Simulation summary

We ran r²SCAN+rVV10 shifted to the HSE06 gap on Cs₂NaGaCl₆ (No. 164) and found that its onset of direct absorption at 1 per μm is 5.08 eV, its calculated onset above band gap is 0.27 eV, its onset of direct absorption at 10 per μm is 5.67 eV, its direct absorption at 589 nm is 0.00 per μm and its efficiency of an ideal solar cell 0.5 μm thick by direct absorption is 0.0 %.

When La2ONAt (C2/m) is calculated with r²SCAN+rVV10 shifted to the HSE06 gap, the onset of direct absorption at 1 per μm is 3.39 eV, the calculated onset above band gap is 0.42 eV, the onset of direct absorption at 10 per μm is 3.92 eV, the direct absorption at 589 nm is 0.00 per μm and the efficiency of an ideal solar cell 0.5 μm thick by direct absorption is 1.7 %.